## gas-phase conversion of Hf(CH3O)(OH)3 to Hf(OH)4 via protonolysis by H2O with release of CH3OH
transition-state theory with Eckart tunneling on ωB97M-V//ωB97X-D3(BJ) results
remark: this method missed its lab check on rates; overstated, as the saddle lies below the reactants
log10 of the per-collision reaction probability at 100 °C in the high-pressure limit: -4.4
log10 of the per-collision reaction probability at 200 °C in the high-pressure limit: -4.6
log10 of the per-collision reaction probability at 300 °C in the high-pressure limit: -4.7
log10 of the per-collision reaction probability at 400 °C in the high-pressure limit: -4.7

## gas-phase reaction between RuOF4 and HI yielding the addition product Ru(OH)F4I
transition-state theory with Eckart tunneling on ωB97M-V//ωB97X-D3(BJ) results
remark: not checked against measurements; spin-contaminated; needs a change of spin, so may be far slower; may be far slower at low pressure; a path in another spin may be far faster
high-pressure-limit log₁₀(reaction efficiency per collision) on the singlet PES at 100 °C: -23.3
high-pressure-limit log₁₀(reaction efficiency per collision) on the singlet PES at 200 °C: -19.3
high-pressure-limit log₁₀(reaction efficiency per collision) on the singlet PES at 300 °C: -16.6
high-pressure-limit log₁₀(reaction efficiency per collision) on the singlet PES at 400 °C: -14.6

## gas-phase reaction of Rh(Me-amd)(CO)2 with N2H4 by oxidative addition to form Rh(Me-amd)(NH2)2(CO)2, Me-amd: N,N'-dimethylacetamidinate
transition-state theory with Eckart tunneling on ωB97M-V//ωB97X-D3(BJ) results
remark: this method missed its lab check on rates; spin-contaminated; may be far slower at low pressure
log10 of the per-collision reaction probability at 100 °C in the high-pressure limit: -35.9
log10 of the per-collision reaction probability at 200 °C in the high-pressure limit: -29.5
log10 of the per-collision reaction probability at 300 °C in the high-pressure limit: -25.3
log10 of the per-collision reaction probability at 400 °C in the high-pressure limit: -22.4

## gas-phase abstraction Rh(EtCp)(CO)2 + OH → Rh(cyclo[C(CH2CH2)CHCHCHCH])(CO)2 + H2O
transition-state theory with Eckart tunneling on ωB97M-V//ωB97X-D3(BJ) results
remark: not checked against measurements
log10 of the per-collision reaction probability at 100 °C in the high-pressure limit: -4.0
log10 of the per-collision reaction probability at 200 °C in the high-pressure limit: -4.1
log10 of the per-collision reaction probability at 300 °C in the high-pressure limit: -4.1
log10 of the per-collision reaction probability at 400 °C in the high-pressure limit: -4.1

## gas-phase conversion of WBr5 to W(SiHCl2)Br4 via silylation by SiH2Cl2 with release of HBr
transition-state theory with Eckart tunneling on ωB97M-V//ωB97X-D3(BJ) results
remark: not checked against measurements; strong spin-orbit coupling is left out
log10 of the per-collision reaction probability at 100 °C in the high-pressure limit: -20.9
log10 of the per-collision reaction probability at 200 °C in the high-pressure limit: -17.7
log10 of the per-collision reaction probability at 300 °C in the high-pressure limit: -15.6
log10 of the per-collision reaction probability at 400 °C in the high-pressure limit: -14.0

## gas-phase conversion of Si(CH3)(OCH3)3 to Si(OCH3)4 via protonolysis by CH3OH with release of CH4
transition-state theory with Eckart tunneling on ωB97M-V//ωB97X-D3(BJ) results
remark: this method missed its lab check on rates
log10 of the per-collision reaction probability at 100 °C in the high-pressure limit: -28.7
log10 of the per-collision reaction probability at 200 °C in the high-pressure limit: -24.1
log10 of the per-collision reaction probability at 300 °C in the high-pressure limit: -21.0
log10 of the per-collision reaction probability at 400 °C in the high-pressure limit: -18.8

## gas-phase ligand exchange Ru(Me-amd)2(CO)2 + BH3 → RuH(Me-amd)(CO)2 + BH2N(C(CH3)(NCH3))(CH3), Me-amd: N,N'-dimethylacetamidinate
transition-state theory with Eckart tunneling on ωB97M-V//ωB97X-D3(BJ) results
remark: not checked against measurements; in ωB97M-V at 300 °C it's limited by collisions, so only an upper bound; overstated, as the saddle lies below the reactants; the pair may be trapped as a complex
log10 of the per-collision reaction probability at 300 °C in the high-pressure limit: 0.0
log10 of the per-collision reaction probability at 400 °C in the high-pressure limit: -0.2

## gas-phase ligand exchange NbH3Cp2 + SiH2Cl2 → NbH2Cp2Cl + SiH3Cl
transition-state theory with Eckart tunneling on ωB97M-V//ωB97X-D3(BJ) results
remark: not checked against measurements; part of the path wasn't followed, so the barrier may be higher
log10 of the per-collision reaction probability at 100 °C in the high-pressure limit: -18.7
log10 of the per-collision reaction probability at 200 °C in the high-pressure limit: -15.9
log10 of the per-collision reaction probability at 300 °C in the high-pressure limit: -14.0
log10 of the per-collision reaction probability at 400 °C in the high-pressure limit: -12.7

## the gas-phase protolysis HfI4 + CH3CH(CH3)OH → Hf(CH3CH(CH3)O)I3 + HI
transition-state theory with Eckart tunneling on ωB97M-V//ωB97X-D3(BJ) results
remark: this method missed its lab check on rates
log10 of the per-collision reaction probability at 100 °C in the high-pressure limit: -4.4
log10 of the per-collision reaction probability at 200 °C in the high-pressure limit: -4.6
log10 of the per-collision reaction probability at 300 °C in the high-pressure limit: -4.8
log10 of the per-collision reaction probability at 400 °C in the high-pressure limit: -4.9

## gas-phase abstraction Rh(C2H4)2(acac) + Br → Rh(CH3C(O)CHC(CH2)O)(C2H4)2 + HBr, acac: acetylacetonate
transition-state theory with Eckart tunneling on ωB97M-V//ωB97X-D3(BJ) results
remark: not checked against measurements; the pair may be trapped as a complex
log10 of the per-collision reaction probability at 100 °C in the high-pressure limit: -8.2
log10 of the per-collision reaction probability at 200 °C in the high-pressure limit: -6.9
log10 of the per-collision reaction probability at 300 °C in the high-pressure limit: -6.1
log10 of the per-collision reaction probability at 400 °C in the high-pressure limit: -5.5

## gas-phase oxygen transfer Ru(cymene) + N2O → RuO(cymene) + N2, cymene: p-cymene
transition-state theory with Eckart tunneling on ωB97M-V//ωB97X-D3(BJ) (ωB97X-V for some structures) results
remark: this method missed its lab check on rates; needs a change of spin, so may be far slower; overstated, as the saddle lies below the reactants; a far lower saddle may exist
triplet-channel log_10(reaction probability per collision) at 100 °C and p → ∞: -3.3
triplet-channel log_10(reaction probability per collision) at 200 °C and p → ∞: -3.7
triplet-channel log_10(reaction probability per collision) at 300 °C and p → ∞: -4.0
triplet-channel log_10(reaction probability per collision) at 400 °C and p → ∞: -4.2

## the gas-phase protolysis SiHF(CH3)2 + HF → SiHF2CH3 + CH4
transition-state theory with Eckart tunneling on ωB97M-V//ωB97X-D3(BJ) results
remark: this method missed its lab check on rates
log10 of the per-collision reaction probability at 100 °C in the high-pressure limit: -21.1
log10 of the per-collision reaction probability at 200 °C in the high-pressure limit: -17.6
log10 of the per-collision reaction probability at 300 °C in the high-pressure limit: -15.3
log10 of the per-collision reaction probability at 400 °C in the high-pressure limit: -13.7